Computed values

Task: estimate the r2SCAN on r2SCAN+rVV10 geometries result for a surface Mo atom (bonded to 2 O and 10 Mo, and to Cl of the adsorbate; 1.2 Å below the adsorbate-free surface's top heavy atom; one of 2 alike) beside reacted HfCl4 (split into Cl3Hf (on Mo and O) and Cl (on Mo)) on p(2×1)-O/Mo(110) (0.5 ML, threefold hollow) (adsorbate coverage of 0.89 per nm²) (remark: other products may be lower).
Answer: Bader charge on Mo in the ground state 0.69 e, Bader charge on Mo in the core-hole state, including the charge of the hole 0.23 e and spread of the Mo 3d5/2 initial-state shifts across like atoms (highest minus lowest) 0.08 eV